Calculated properties

O9Te4 (space group No. 148), gold incorporated on the tellurium sublattice (6-fold site), 1 in 8 by DFT-LDA (remark: doubtful: it includes the strain energy of another functional's geometry) => substitution energy 6.52 eV
Ge3SiSn2 (space group No. 25), nitrogen incorporated on the germanium sublattice (next to 2 Ge and 2 Si), 1 in 12 by r²SCAN+SOC (remark: doubtful: it includes the strain energy of another functional's geometry) => substitution energy 1.76 eV
Al6As3GaP4 (space group No. 44), silicon incorporated on the phosphorus sublattice (site 2 of 2), 1 in 8 by DFT-LDA (remark: doubtful: it includes the strain energy of another functional's geometry) => substitution energy 2.53 eV
CdCu2S3SeSn (space group No. 8), aluminum incorporated on the tin sublattice, 1 in 4 by OFR2 (remark: doubtful: it includes the strain energy of another functional's geometry) => substitution energy -1.54 eV